First-principles data

compound & space group & system & theory & remark & result & expt. \\
\hline
ordered Hg$_{0.6}$Zn$_{0.4}$Se$_{0.8}$S$_{0.2}$ & Imm2, orthorhombic & - & r²SCAN+rVV10 & - & ρ 7.04 g/cm3; ΔE vs. competing phases 59 meV per atom; cohesive energy per atom 2.40 eV/atom & - \\
Bi$_3$Te$_2$Se & P-3m1, trigonal & - & r²SCAN+rVV10 & - & ρ 7.98 g/cm3; ΔE vs. competing phases 1 meV per atom; cohesive energy per atom 2.84 eV/atom; total DOS at the Fermi energy 0.04 per eV per atom & - \\
Heusler SnTiCo$_2$(331) slab & - & - & DFT-r2SCAN & - & E$_{surf}$ 2.25 J/m² & - \\
Ag$_4$Mg$_2$La & I4/mmm, tetragonal & - & DFT-r2SCAN & - & formation energy from the elements -0.27 eV/atom & - \\
Au$_3$Pd(112) slab & I4/mmm, tetragonal & - & RPBE & - & E$_{surf}$ 0.68 J/m² & - \\
α-W2C & P-3m1 & - & DFT-r2SCAN & - & total magnetic moment per atom 0.00 Bohr magnetons per atom & - \\
NbNiO$_4$ & C2/m, monoclinic & - & DFT-r2SCAN & the magnetic order is undecided & highest magnetic moment on any atom 0.95 μ_B; spontaneous magnetization 0.16 T; absolute value of the spin polarization at E$_F$ 100 %; FM stabilisation energy against the most favourable competing order 3 meV per magnetic atom & - \\
Cu$_2$GeSe$_2$S(13-1) slab & Cc, monoclinic & - & DFT-r2SCAN & - & E$_{surf}$ 0.42 J/m² & - \\
Zn$_2$HgS$_3$ & Cc, monoclinic & - & HSE06 with spin-orbit coupling where it matters, averaged at 300 K, over all directions & - & average effective mass of holes with the HSE06 hybrid functional 0.84 m₀ & - \\
MgIn3 & Pm-3m & (221) surface & r²SCAN+rVV10 & - & vacuum work function 3.95 eV & - \\
Sc$_3$PS$_2$ & Immm, orthorhombic & O$_{\mathrm{i}}$ & DFT-r2SCAN & - & binding energy E$_b$ of one inserted O atom 2.71 eV; volume occupied by a single inserted O atom 13.3 Å^3; difference in total cell magnetic moment (with minus without one interstitial O atom) 0.00 μ_B & - \\
Ga$_2$SiTe & P-3m1, trigonal & - & r²SCAN+rVV10 & - & formation energy from the elements -0.07 eV/atom & - \\
beta-Ga2Se3 & Cc & interstitial H & rev-vdW-DF2 & - & difference in total cell magnetic moment (with minus without one interstitial H atom) 0.00 μ_B & - \\
In$_2$Cd$_9$Ba$_3$ & Immm, orthorhombic & - & DFT-r2SCAN & - & formation energy from the elements -0.33 eV/atom & - \\
Ti$_2$CN & P4/mmm, tetragonal & - & DFT-PBEsol & - & total magnetic moment per atom 0.00 Bohr magnetons per atom & - \\
RuNi$_2$Ta & Cmcm, orthorhombic & - & DFT-r2SCAN & - & incompressibility 257 GPa & - \\
K$_2$ZnO$_2$ & #72 & - & DFT-r2SCAN & - & atomic volume 16.7 Å³/atom & - \\
HgXe7I8F56 & C2/m & - & r²SCAN+rVV10 & - & ρ 4.55 g/cm3; ΔE vs. competing phases 6 meV per atom; cohesive energy per atom 2.29 eV/atom & - \\
W(N3)6 & P-3 & - & G0W0 from r²SCAN (with r²SCAN's spin-orbit coupling added) & - & computed minimum direct band gap (G0W0+SOC) 3.50 eV; computed difference between the direct and fundamental band gaps (G0W0+SOC) 0.02 eV & - \\
Ga$_2$MgTe$_4$ & I-4, tetragonal & - & DFT-HSE06 & - & formation energy from the elements -0.61 eV/atom & - \\
AlHg$_2$AgS$_4$ & I-42m, tetragonal & - & r²SCAN+rVV10 & - & elastic shear modulus 15 GPa; E 42 GPa & - \\
tetragonal BiOBr & P4/nmm, tetragonal & - & HSE06+D3 & - & formation energy from the elements -1.17 eV/atom & formation enthalpy = -1.03 eV/atom \\
IrCo(001) slab & Pmma, orthorhombic & - & DFT-r2SCAN & - & E$_{surf}$ 2.51 J/m² & - \\
VSe$_2$ & P6$_3$/mmc, hexagonal & - & optB88-vdW & - & formation energy from the elements -0.72 eV/atom & - \\